Calculated properties

Bi2GaLa (space group P4/mmm, no. 123) / r2SCAN+rVV10 / La 5d partial density of states at the Fermi level per eV per La atom: 0.50 / La 4f partial density of states at the Fermi level per eV per La atom: 0.19 / Ga 4s partial density of states at the Fermi level per eV per Ga atom: 0.10 / Ga 4p partial density of states at the Fermi level per eV per Ga atom: 0.43 / Bi 6s partial density of states at the Fermi level per eV per Bi atom: 0.047 / Bi 6p partial density of states at the Fermi level per eV per Bi atom: 0.43
ordered PdGa0.75Al0.25 (space group R3, no. 146) / r²SCAN / absolute value of the nuclear quadrupole coupling constant of aluminum: 7.00 MHz / highest NQR transition frequency for Al: 2.10 MHz
CoBiAgF6 (space group P-31c, no. 163) / r2SCAN+U / ⟨q_Bader⟩(Ag): 0.81 e / ⟨q_Bader⟩(Bi): 2.25 e / ⟨q_Bader⟩(Co): 1.54 e / ⟨q_Bader⟩(F): -0.77 e
Sc5Ir4Pt (space group P4/mmm) / r²SCAN / density of states at the Fermi level: 0.29 per eV per atom
FeMgAg2F7 weberite / r2SCAN+U / maximum sphere-projected spin moment: 4.08 μ_B / splitting between spin-up and spin-down bands averaged over the top 1 eV of filled states: 0.007 eV / average spin splitting in the lowest 1 eV of unoccupied states: 0.007 eV / ΔE (lowest non-altermagnetic order minus lowest altermagnetic order): 0.4 meV per magnetic atom
IrLaSrO6 (space group P-31c, no. 163) / r²SCAN / zz component of the Sr electric-field-gradient tensor in its principal axis system: 2.56 ×10²¹ V/m² / EFG asymmetry parameter η at the Sr site: 0.00 / absolute value of the nuclear quadrupole coupling constant of strontium: 18.9 MHz / highest NQR transition frequency for Sr: 3.14 MHz / zz component of the La electric-field-gradient tensor in its principal axis system: 12.2 ×10²¹ V/m² / EFG asymmetry parameter η at the La site: 0.00
WFe5Al4 (space group P4/mmm) / r²SCAN / shear modulus of elasticity: 92.0 GPa / modulus of elasticity: 226 GPa / transverse contraction ratio: 0.23 / theoretical density: 7.48 g cm⁻³ / B: 138 GPa / universal anisotropy factor AU: 0.99
Ag3Sc (space group Pm-3n, no. 223) / r²SCAN / plasma frequency: 2.60 eV / Fermi velocity vF (rms): 8.67 ×10⁵ m/s / figure of merit ρ0λ: 63.6 ×10⁻¹⁶ Ω m²
Co3Zr2 (space group Cmce, no. 64) / r²SCAN / Zr 4d partial density of states at the Fermi level per eV per Zr atom: 0.65 / Co 3d partial density of states at the Fermi level per eV per Co atom: 0.60
TiPd6Zn5 (space group P2/m) / r²SCAN / zz component of the Ti electric-field-gradient tensor in its principal axis system: -1.62 ×10²¹ V/m² / EFG asymmetry parameter η at the Ti site: 0.27 / absolute value of the nuclear quadrupole coupling constant of titanium: 9.67 MHz / highest NQR transition frequency for Ti: 2.06 MHz
Sn3Rh4Sr2 (space group Cmce, no. 64) / r²SCAN / dNN(Rh–Sn): 2.63 Å / dNN(Sr–Rh): 2.98 Å
RuCrTa6 (space group I4/mmm, no. 139) / r²SCAN / density of states at the Fermi level: 0.57 per eV per atom
Au2La3O (space group C2/c, no. 15) / r²SCAN / 450 nm reflectance: 34 % / 550 nm reflectance: 48 % / 633 nm reflectance: 56 % / 650 nm reflectance: 56 %
MnAg3Cl7 (space group Cm, no. 8) / HSE / calculated single-spin-channel band gap: 3.75 eV
TaNiTe2 (space group P21/c) / r2SCAN+rVV10 / Ni 3d partial density of states at the Fermi level per eV per Ni atom: 0.36 / Ta 5d partial density of states at the Fermi level per eV per Ta atom: 0.82 / Te 5s partial density of states at the Fermi level per eV per Te atom: 0.007 / Te 5p partial density of states at the Fermi level per eV per Te atom: 0.16
AgVO5As (space group P2_1/c, no. 14) / r2SCAN+U / magnetization M: 0.00 μ_B/atom
Ga2Ti5As2 (space group Cmce, no. 64) / r²SCAN / calculated bandgap: 0.00 eV
MnSO4 (space group Pnma, no. 62) / HSE / calculated bandgap: 5.80 eV
RhMnGeO6 (space group P4_2nm, no. 102) / r2SCAN+U / calculated minimum direct band gap: 0.19 eV
AuIr2RhLa6 (space group R3, no. 146) / r²SCAN / volume per atom: 31.5 Å³/atom
BaAg2SnSeS3 (space group P1) / r2SCAN+rVV10 shifted to the HSE06 gap / calculated absorption onset energy minus bandgap: 1.32 eV / E_onset (direct absorption, α = 10/μm): 3.01 eV / direct-transition absorption coefficient α(589 nm): 0.24 per μm / theoretical maximum power conversion efficiency of a 0.5 μm thick solar cell from direct absorption: 7.3 %
Pb10ZnCr6Si2O32F2 (space group P-1) / r²SCAN / ⟨q_Bader⟩(Pb): 1.53 e / ⟨q_Bader⟩(Zn): 1.47 e / ⟨q_Bader⟩(Cr): 2.17 e / ⟨q_Bader⟩(Si): 3.30 e / ⟨q_Bader⟩(O): -1.09 e / ⟨q_Bader⟩(F): -0.76 e
Ag4CuF7 (space group C2/m) / r²SCAN / volume per atom: 13.4 Å³/atom
La2Pt3CuGe4 (space group P-4m2) / r²SCAN / density of states at the Fermi level: 0.44 per eV per atom
InZrHfC (space group R3m, no. 160) / r²SCAN / dNN(Hf–C): 2.25 Å / dNN(Zr–C): 2.32 Å / dNN(Hf–In): 3.16 Å
C12H12Br2N8 (space group C2/c, no. 15) / r2SCAN+rVV10 shifted to the HSE06 gap / refractive index at 589 nm for light polarized at 34° to a: 1.61 / b-axis refractive index at 589 nm: 1.91 / index of refraction at 589 nm for light polarized 45° from the c-axis: 1.95
monoclinic RuP4 / r²SCAN / ⟨q_Bader⟩(Ru): 0.20 e / ⟨q_Bader⟩(P): -0.05 e
C15H12N4O4S (space group P-1, no. 2) / r2SCAN+rVV10 / number of electrons in occupied 2p states per N atom: 3.1 / centre of gravity of the occupied N 2p states with respect to the top of the valence band: -5.53 eV / number of electrons in occupied 3p states per S atom: 3.7 / centre of gravity of the occupied S 3p states with respect to the top of the valence band: -3.93 eV
Ir2Co3Ca2B4 (space group Fmmm, no. 69) / r²SCAN / C11: 365 GPa / C12: 70.6 GPa / C13: 94.1 GPa / C22: 262 GPa / C23: 116 GPa / C33: 385 GPa
VGdO3 (space group P-1, no. 2) / r2SCAN+U / number of electrons in occupied 2p states per O atom: 4.9 / centre of gravity of the occupied O 2p states with respect to the top of the valence band: -4.05 eV
NiBe3KF9 (space group P-6c2, no. 188) / r2SCAN+U / heat of formation: -3.23 eV atom⁻¹
C6H12Cl4Hg2N4 (space group Fddd) / r2SCAN+rVV10 shifted to the HSE06 gap / refractive index extrapolated to infinite wavelength: 1.84 / high-frequency dielectric constant ε∞: 3.37 / refractive index at 589 nm: 1.88 / optical birefringence (λ → ∞): 0.110 / birefringence at 589 nm: 0.120 / νd: 29